Simulation summary

orthorhombic germanium monosulfide, at 2 GPa by PBE (remark: doubtful: it includes the strain energy of another functional's geometry) → enthalpy referenced to the rock salt (B1) polymorph -30.51 meV atom⁻¹
VN in P63/mmc, at 9 GPa by GFN1-xTB (tight binding) → enthalpy referenced to the rock salt (B1) polymorph 79.78 meV atom⁻¹